Q: What does r²SCAN give for Al in an interstitial position (Al_i) in ordered Hf0.5Zr0.5O2 (Pc) (ordered alloy, lowest-energy configuration along the migration path) (remark: a rival form or path lies close; not checked against measurements)?
A: The lowest principal value of the elastic dipole (positive if it expands the crystal) (charge +3, Fermi level at the valence band top) is 11.2 eV, the middle principal value of the elastic dipole (positive if it expands the crystal) (charge +3, Fermi level at the valence band top) is 17.0 eV and the highest principal value of the elastic dipole (positive if it expands the crystal) (charge +3, Fermi level at the valence band top) is 38.5 eV.

Task: estimate the HSE result for Hf on Al's site in wurtzite AlN (P63mc) (in its lowest form at each charge) (remark: the spin is unsure; not checked against measurements).
Answer: lowest principal value of the elastic dipole (positive if it expands the crystal) (charge -1, Fermi level at the valence band top) 4.6 eV, middle principal value of the elastic dipole (positive if it expands the crystal) (charge -1, Fermi level at the valence band top) 21.0 eV and highest principal value of the elastic dipole (positive if it expands the crystal) (charge -1, Fermi level at the valence band top) 21.2 eV

Task: estimate the r²SCAN result for F in an interstitial position neighboring F in an interstitial position (F_i–F_i) in 4H-CSi (P6_3mc) (charge-state-specific ground-state geometry) (remark: the pair may not be bound; not checked against measurements).
Answer: lowest principal value of the elastic dipole (positive if it expands the crystal) (charge -2, Fermi level at the valence band top) 21.7 eV, middle principal value of the elastic dipole (positive if it expands the crystal) (charge -2, Fermi level at the valence band top) 22.0 eV and highest principal value of the elastic dipole (positive if it expands the crystal) (charge -2, Fermi level at the valence band top) 33.4 eV

Q: What does HSE give for a substitutional Cu impurity (Cu_Si) in Si-I (charge-state-specific ground-state geometry) (remark: the spin is unsure)?
A: The lowest principal value of the elastic dipole (positive if it expands the crystal) (charge -1, Fermi level at the valence band top) is -11.0 eV, the middle principal value of the elastic dipole (positive if it expands the crystal) (charge -1, Fermi level at the valence band top) is 1.9 eV and the highest principal value of the elastic dipole (positive if it expands the crystal) (charge -1, Fermi level at the valence band top) is 1.9 eV.

Q: What does DD-r²SCAN give for Li at the Hf position (Li_Hf) in monoclinic HfO2 (P2_1/c) (charge-state-specific ground-state geometry) (remark: not checked against measurements)?
A: The lowest principal value of the elastic dipole (positive if it expands the crystal) (charge -1, Fermi level at the valence band top) is -6.7 eV, the middle principal value of the elastic dipole (positive if it expands the crystal) (charge -1, Fermi level at the valence band top) is 1.4 eV and the highest principal value of the elastic dipole (positive if it expands the crystal) (charge -1, Fermi level at the valence band top) is 10.6 eV.

Q: What does HSE give for Sb in an interstitial position (Sb_i) in monoclinic Ga2O3 (in the most stable geometry along its diffusion pathway) (remark: a rival form or path lies close; not checked against measurements)?
A: The lowest principal value of the elastic dipole (positive if it expands the crystal) (charge +3, Fermi level at the valence band top) is 15.6 eV, the middle principal value of the elastic dipole (positive if it expands the crystal) (charge +3, Fermi level at the valence band top) is 21.0 eV and the highest principal value of the elastic dipole (positive if it expands the crystal) (charge +3, Fermi level at the valence band top) is 37.4 eV.

Task: estimate the r²SCAN result for an oxygen divacancy (v_O–v_O) in quartz (O2Si) (P3_221) (charge-state-specific ground-state geometry) (remark: not checked against measurements).
Answer: lowest principal value of the elastic dipole (positive if it expands the crystal) (charge 0) -11.2 eV, middle principal value of the elastic dipole (positive if it expands the crystal) (charge 0) -3.8 eV and highest principal value of the elastic dipole (positive if it expands the crystal) (charge 0) 0.8 eV

Q: What does HSE give for O in an interstitial position (O_i) in zincblende AsGa (F-43m) (charge-state-specific ground-state geometry)?
A: The lowest principal value of the elastic dipole (positive if it expands the crystal) (charge 0) is 2.6 eV, the middle principal value of the elastic dipole (positive if it expands the crystal) (charge 0) is 2.7 eV and the highest principal value of the elastic dipole (positive if it expands the crystal) (charge 0) is 12.9 eV.

Q: What does r²SCAN give for As at the N position (As_N) in wurtzite GaN (P6_3mc) (charge-state-specific ground-state geometry) (remark: not checked against measurements)?
A: The lowest principal value of the elastic dipole (positive if it expands the crystal) (charge 0) is 20.9 eV, the middle principal value of the elastic dipole (positive if it expands the crystal) (charge 0) is 20.9 eV and the highest principal value of the elastic dipole (positive if it expands the crystal) (charge 0) is 21.8 eV.

Task: estimate the HSE result for Si at the Al position (Si_Al) in sapphire (Al2O3) (charge-state-specific ground-state geometry) (remark: not checked against measurements).
Answer: lowest principal value of the elastic dipole (positive if it expands the crystal) (charge -1, Fermi level at the valence band top) 5.7 eV, middle principal value of the elastic dipole (positive if it expands the crystal) (charge -1, Fermi level at the valence band top) 20.1 eV and highest principal value of the elastic dipole (positive if it expands the crystal) (charge -1, Fermi level at the valence band top) 20.1 eV

Task: estimate the GGA-PBEsol result for interstitial As in MgO (Fm-3m) (in the lowest form on its migration path) (remark: not checked against measurements).
Answer: lowest principal value of the elastic dipole (positive if it expands the crystal) (charge -1, Fermi level at the valence band top) 35.1 eV, middle principal value of the elastic dipole (positive if it expands the crystal) (charge -1, Fermi level at the valence band top) 41.7 eV and highest principal value of the elastic dipole (positive if it expands the crystal) (charge -1, Fermi level at the valence band top) 41.7 eV

Q: What does DD-r²SCAN give for O at the N position neighboring O at the N position (O_N–O_N) in BN (F-43m) (charge-state-specific ground-state geometry) (remark: not checked against measurements)?
A: The lowest principal value of the elastic dipole (positive if it expands the crystal) (charge 0) is -13.1 eV, the middle principal value of the elastic dipole (positive if it expands the crystal) (charge 0) is 2.2 eV and the highest principal value of the elastic dipole (positive if it expands the crystal) (charge 0) is 41.7 eV.

Task: estimate the r²SCAN result for Mn at the Sn position (Mn_Sn) in rutile O2Sn (charge-state-specific ground-state geometry) (remark: the supercell may bias an open shell's anisotropy; not checked against measurements).
Answer: lowest principal value of the elastic dipole (positive if it expands the crystal) (charge -1, Fermi level at the valence band top) -7.9 eV, middle principal value of the elastic dipole (positive if it expands the crystal) (charge -1, Fermi level at the valence band top) -1.2 eV and highest principal value of the elastic dipole (positive if it expands the crystal) (charge -1, Fermi level at the valence band top) -0.8 eV

Q: What does GGA-PBEsol give for interstitial Sb in C (Fd-3m) (in the lowest form on its migration path) (remark: a rival form or path lies close; the same calculation in r2SCAN missed its lab check)?
A: The lowest principal value of the elastic dipole (positive if it expands the crystal) (charge 0) is 61.7 eV, the middle principal value of the elastic dipole (positive if it expands the crystal) (charge 0) is 64.1 eV and the highest principal value of the elastic dipole (positive if it expands the crystal) (charge 0) is 110.1 eV.

Task: estimate the r²SCAN result for Al at the La position neighboring F at the O position (Al_La–F_O) in A-type La2O3 (charge-state-specific ground-state geometry) (remark: not checked against measurements).
Answer: lowest principal value of the elastic dipole (positive if it expands the crystal) (charge +1, Fermi level at the valence band top) -12.0 eV, middle principal value of the elastic dipole (positive if it expands the crystal) (charge +1, Fermi level at the valence band top) -9.4 eV and highest principal value of the elastic dipole (positive if it expands the crystal) (charge +1, Fermi level at the valence band top) 2.1 eV

Q: What does DD-r²SCAN give for interstitial Pt in β-Si3N4 (P63/m) (in its lowest form at each charge) (remark: not checked against measurements)?
A: The lowest principal value of the elastic dipole (positive if it expands the crystal) (charge -2, Fermi level at the valence band top) is 4.6 eV, the middle principal value of the elastic dipole (positive if it expands the crystal) (charge -2, Fermi level at the valence band top) is 4.6 eV and the highest principal value of the elastic dipole (positive if it expands the crystal) (charge -2, Fermi level at the valence band top) is 13.7 eV.